Computed values

| formula | method | d(Hf–N) at the transition state for the bond being cleaved [Å] | absolute value of the transition-state imaginary frequency, frozen slab [1/cm] | transition-state net Bader charge of the adsorbate [e] | zero-point energy contribution to the forward activation barrier [eV] |
|---|---|---|---|---|---|
| reaction Hf(N(CH3)2)3(NH2)(Cp)* → Hf(N(CH3)2)2(NH2)(Cp)* + N(CH3)2* on Hf/N-terminated HfN(100) | rev-vdW-DF2 | 3.85 | 140 | -1.23 | -0.06 |